First-principles data

glassy La₁₃.₂Al₁₂.₄Hf₁₂O₆₂.₄
functional: r²SCAN
remark: a learned potential made the glass
static relative permittivity: 17.4